Computed values

Task: estimate the r2SCAN+rVV10 result for a Ta(110) contact to ML α-In₂Se₃ (tetrahedral In down) (remark: the sheet didn't stay whole).
Answer: unrelaxed W_sep 5.53 J/m2, interfacial spacing 1.93 Å, WF of the contact 4.97 eV and change in E_vac after adding the 2D layer 0.506 eV

Q: What does HSE06 with r2SCAN's spin-orbit shift give for monolayer WS₂ stacked on monolayer MoSSe?
A: The calculated bandgap of the bottom layer is 1.94 eV and the calculated bandgap of the top layer is 2.04 eV.

Task: estimate the r2SCAN+rVV10 result for the NbSe₂(0001) (P6₃/mmc)/CaZn₂P₂(0001) (P3̄m1) interface (remark: this method failed a lab check: work of separation).
Answer: ideal work of separation 0.546 J/m2

Task: estimate the r2SCAN+rVV10 with HSE06 band edges result for TiO₂(112) (I4₁/amd)/Cu₃VS₄(100) (P4̄3m).
Answer: barrier height for holes going from the film to the substrate -2.61 eV and barrier height for electrons going from the substrate to the film -1.02 eV

Task: estimate the r2SCAN result for Pd solute in Cu at 400 K.
Answer: segregation free energy at grain boundaries (ΔF_seg) -0.204 eV, lowest site segregation energy ΔE_seg -0.374 eV and volume misfit of the solute atom 4.03 Å³

Q: What does r2SCAN+rVV10 give for the Tb(0001) (P6₃/mmc)/GaN(0001)A (P6₃mc) interface?
A: The shortest interfacial contact distance is 2.13 Å and the interface dipole Δ is -2.28 eV.

Task: estimate the r2SCAN+rVV10 with HSE06 band edges result for a TiN(100) contact to ML TiS₃ (remark: this method failed a lab check: a barrier's change between two contacts, against spectra).
Answer: φ_Bn 0.0632 eV and φ_Bp 1.05 eV

Q: What does r2SCAN+rVV10 with HSE06 band edges give for P-43m Cu3TaS4(110) on P63/mmc WS2(0001)?
A: The barrier height for holes going from the film to the substrate is 0.341 eV and the barrier height for electrons going from the substrate to the film is 1.68 eV.

Q: What does r2SCAN+rVV10 give for the AlInP₂(001) (P4̄m2) [zincblende (100)]/LaOCl(001) (P4/nmm) interface?
A: The ideal work of separation is 0.587 J/m2, the shortest interfacial contact distance is 2.83 Å and the interface dipole Δ is -0.107 eV.

Task: estimate the r2SCAN+rVV10 result for P21/c MoO2(010) on Fm-3m NaBr(100) (remark: this method failed a lab check: work of separation).
Answer: ideal work of separation 0.386 J/m2

Q: What does r2SCAN+rVV10 with HSE06 band edges give for CdSe(110) (F4̄3m)/K₂S(111) (Fm3̄m), lattice match 4?
A: The barrier height for holes going from the film to the substrate is -0.173 eV and the barrier height for electrons going from the substrate to the film is -2.14 eV.

Q: What does r2SCAN+rVV10 give for the Zr₃Al₃C₅(0001) (P6₃/mmc)/Mg(0001) (P6₃/mmc) interface, lattice match 2?
A: The ideal work of separation is 1.58 J/m2, the shortest interfacial contact distance is 2.81 Å and the work function difference (film minus the substrate) is -1.07 eV.